* CH2CH(ads) → CH2(ads) + CH(ads) on Rh(100): rev-vdW-DF2 (remark: this method missed its lab check) forward activation barrier from the adsorbed reactant 1.08 eV
* Co(CH2CHCH2)(CO)3* → Co(CH2CHCH)(CO)3* + H* on Co-precovered, Si-terminated CoSi2(111) (6.1 Co/nm²), 1.49 nm² surface supercell: RPBE//rev-vdW-DF2 (remark: a bond is so stretched that an adsorbate may be little more than its pieces; further bonds break past the saddle) forward activation barrier from the adsorbed reactant 1.45 eV
* reaction Co(iPr-amd)2* → Co(CH3CH(CH3)NC(CH3)NC(CH3)CH3)(iPr-amd)* + H* on Co/Si-terminated CoSi(100) precovered with 1.9 N(CH3)2 per nm², 1.56 nm² cell, iPr-amd: N,N'-diisopropylacetamidinate: RPBE//rev-vdW-DF2 (remark: close to its periodic image, so may depend on the cell's size; the barrier may be far too high, as the path may not begin at the reactant's lowest pose; may be bound too weakly, as this method favours another spin; the reactant is unbound in this method, so this means little) forward activation barrier from the adsorbed reactant 2.53 eV
* loss of one H atom from adsorbed NH2NH to the Ir(100) surface, leaving NH2N* and H*: RPBE//rev-vdW-DF2 forward activation barrier from the adsorbed reactant 0.99 eV
* reaction Ru(C6H6)(chd)* → Ru(C6H6)* + chd* on Al-terminated RuAl(100) precovered with 6.2 CH3 per nm², 1.61 nm² cell, chd: 1,3-cyclohexadiene: RPBE//rev-vdW-DF2 (remark: the path may rise further; only an estimate, as no saddle converged; further bonds break past the saddle; the reactant is unbound in this method, so this means little) forward activation barrier from the adsorbed reactant 5.75 eV
* reaction Ru(dmpd)2* → Ru(dmpd)* + dmpd* on Ru(0001) precovered with 7.5 NH per nm², 1.59 nm² cell, dmpd: 2,4-dimethylpentadienyl: optB88-vdW//rev-vdW-DF2 (remark: the same calculation in rev-vdW-DF2 missed its lab check on clean surfaces' barriers; the layer has a lower arrangement that the search missed; the saddle has no imaginary mode on a rigid slab; the saddle is mainly another motion than the bond's breaking) forward activation barrier from the adsorbed reactant 1.84 eV, Ea,app (from the gas-phase reactant) 1.38 eV
* the reaction N2O* → N2* + O* on Mo(110) precovered with 1.7 C6H6 per nm², 1.75 nm² cell: RPBE//rev-vdW-DF2 (remark: an adsorbed state may be short-lived; it may split as it lands) forward activation barrier from the adsorbed reactant 0.03 eV
* the reaction Ni(iPr-dad)2* → Ni(iPr-dad)* + iPr-dad* on Al-terminated NiAl(100), iPr-dad: 1,4-diisopropyl-1,4-diazabutadiene: optB88-vdW//rev-vdW-DF2 (remark: the same calculation in rev-vdW-DF2 missed its lab check; the path may rise further; only an estimate, as no saddle converged) forward activation barrier from the adsorbed reactant 0.11 eV, Ea,app (from the gas-phase reactant) -2.80 eV
* reaction Zr(cyclo[CCHCHCHCH])(N(CH3)2)3* → Zr(N(CH3)2)3* + cyclo[CCHCHCHCH]* on Al-terminated D023-ZrAl3(110): r²SCAN+rVV10//rev-vdW-DF2 (remark: the same calculation in rev-vdW-DF2 missed its lab check) forward activation barrier from the adsorbed reactant 0.75 eV
* the reaction AlH(CH3)I* → AlH(CH3)* + I* on Al/Cu-terminated η2-CuAl(001) (axes b < c < a): optB88-vdW//rev-vdW-DF2 (remark: the same calculation in rev-vdW-DF2 missed its lab check) forward activation barrier from the adsorbed reactant 0.18 eV, Ea,app (from the gas-phase reactant) -2.06 eV
* reaction SiF* → F* + Si* on Si-terminated tetragonal WSi2(112) precovered with 12.1 O per nm², 1.24 nm² surface supercell: optB88-vdW//rev-vdW-DF2 (remark: the same calculation in rev-vdW-DF2 missed its lab check on clean surfaces' barriers; the surface itself rearranges; the layer rearranges into a higher form than its reference, and a lower one may exist; an adsorbed state may be short-lived; may include a further rebuilding of the surface) forward activation barrier from the adsorbed reactant 0.48 eV
* SiH2I2* dissociation to SiH2I* + I* on the Ti5Si3(0001) surface exposing both Si and Ti: optB88-vdW//rev-vdW-DF2 (remark: the same calculation in rev-vdW-DF2 missed its lab check; the program warned about an electronic state; an adsorbate has partly split; it probably has a faster way to split) forward activation barrier from the adsorbed reactant 0.30 eV
* reaction Al(N(CH3)2)(iPr-amd)* → Al(iPr-amd)* + N(CH3)2* on Al-terminated Ni2Al3(10-11), iPr-amd: N,N'-diisopropylacetamidinate: optB88-vdW//rev-vdW-DF2 (remark: the same calculation in rev-vdW-DF2 missed its lab check) forward activation barrier from the adsorbed reactant 0.74 eV
* dissociation of SiI3* into SiI2* and I* on Si-terminated hexagonal MoSi2(10-11): RPBE//rev-vdW-DF2 (remark: the surface itself rearranges; an adsorbate has partly split; further bonds break past the saddle) forward activation barrier from the adsorbed reactant 0.06 eV